Computed values

## PbLi2O3 (#15)
r2SCAN meta-GGA results
self-trapped hole level depth: 1.29 eV
self-trapping energy of the hole polaron: 0.359 eV